Simulation summary

PBE predicts that monoclinic C$_{3}$N$_{3}$Ru$_{2}$Ti$_{4}$ (Pm, #6) has an energy of formation of -0.60 eV/atom.
r2SCAN gives monoclinic Lu$_{2}$O$_{3}$S$_{3}$Y$_{2}$ (C2, #5) an energy of formation of -2.98 eV/atom.
PBE gives monoclinic Gd$_{2}$LuO$_{6}$Sc (P2$_{1}$/c, #14) (remark: doubtful) an energy of formation of -3.46 eV/atom.
PBE+D3(BJ) predicts that a sheet of NbW2S6 (Cm) (1 layer) has an energy of formation of -0.93 eV/atom.
r2SCAN+D3(BJ)-ATM predicts that a sheet of HfZrSn2S8 (Pm) (1 layer) has an energy of formation of -1.15 eV/atom.
PBEsol gives In2AlP3 (Imm2) an energy of formation of -0.33 eV/atom.
PBE gives cubic AgF$_{6}$TiTl$_{2}$ (Fm-3m, #225) an energy of formation of -2.27 eV/atom.
In experiments on MoO4Sr (I41/a), the formation enthalpy is -1561.1 kJ/mol, or -2.6966 eV/atom (298 K). PBE gives scheelite-type MoO$_{4}$Sr (I4$_{1}$/a, #88) an energy of formation of -2.58 eV/atom.
PBE+D3(BJ) gives monoclinic Br$_{3}$ClHf$_{2}$N$_{4}$Ti$_{2}$ (Pm, #6) an energy of formation of -1.66 eV/atom.
PBE predicts that tetragonal N$_{2}$ScY (P4/mmm, #123) (remark: doubtful: it includes the strain energy of another functional's geometry) has an energy of formation of -1.73 eV/atom.
PBEsol gives tetragonal Br$_{2}$Cl$_{4}$Rb$_{2}$Sn (I4/mmm, #139) an energy of formation of -1.48 eV/atom.
r2SCAN+rVV10 gives orthorhombic Al$_{9}$MoNbTaTi$_{4}$ (Pmmm, #47) (remark: doubtful: it includes the strain energy of another functional's geometry) an energy of formation of -0.38 eV/atom.
PBEsol gives cubic Cs$_{2}$I$_{6}$Sn (Fm-3m, #225) an energy of formation of -1.14 eV/atom.
SevenNet-l3i5 (machine-learned potential) predicts that tetragonal Ba$_{6}$GeO$_{10}$Si (I-42m, #121) has an energy of formation of -2.67 eV/atom.
In the lab, LiPb (Pm-3m) shows a formation enthalpy of -61.2 kJ/mol (β-brass type, 298 K). PBE+D3 gives beta-LiPb (remark: doubtful: it includes the strain energy of another functional's geometry) an energy of formation of -0.31 eV/atom.
SevenNet-l3i5 (machine-learned potential) gives tetragonal Cu$_{2}$Ge$_{2}$La (I4/mmm, #139) an energy of formation of -0.56 eV/atom.